## Pt5NiGe2Si2 (Cm)
DFT (LDA) results
density of states at the Fermi level: 0.385 states/eV per atom

## body-centered cubic Ru
DFT-r2SCAN results
density of states within about 0.2 eV of the Fermi level: 1.789 states/eV per atom
mean Fermi velocity: 4.031 10⁵ m/s

## HfZrO₄ (P2₁)
DFT-PBEsol results
formation energy: -3.6 eV per atom

## W₄SSe₆Te (Cm)
PET-OMat-S+D3(BJ) (machine-learned potential) results
shear modulus (Hill average): 35.48 GPa
Young's modulus (Hill average): 87.69 GPa
Poisson's ratio (Hill average): 0.236

## B₅AlSb₆ (Cm)
SevenNet-0 (machine-learned potential) results
remark: without LO-TO splitting
highest zone-center phonon: 525 cm⁻¹

## GeSi₇ (P4̄3m), -2.25% biaxial strain in the (001) plane, other dimensions held
DFT (LDA) results
lowest optical phonon at the zone centre (negative if imaginary): 93.56 cm⁻¹

## LaScY2O6 (R3)
SevenNet-0+D3(BJ) (machine-learned potential) results
remark: without LO-TO splitting
highest zone-center phonon: 582 cm⁻¹

## AlBN₂ (Imm2), +1.6% uniaxial strain along [010]
r2SCAN+D3(BJ) results
lattice constant a: 2.667 Å
lattice constant b: 25.55 Å
lattice constant c: 4.537 Å
density: 2.828 g/cm³
mean distance to the nearest neighbour: 1.622 Å
shortest distance from N to its first shell of neighbours: 1.472 Å